DFT results

Rb2Se5 in C2/m, (010) surface, 21.2 Å film by DFT (r2SCAN) → electron affinity (EA) 3.4 eV